Calculated properties

- A-type La2O3, lanthanum vacancy next to an oxygen vacancy, charge -2, spin 1/2, on the O site with 4 La at a mean 2.39 Å, about Cs symmetry, nucleus: La with 7 O at 2.37 to 2.73 Å, 6.17 Å from the atom with the most spin: HSE06 (remark: the isotropic part lacks core polarization) ¹³⁹La isotropic hyperfine coupling constant 20.1 MHz, ¹³⁹La dipolar hyperfine term A_dip (A∥ = A_iso + 2A_dip) 1.99 MHz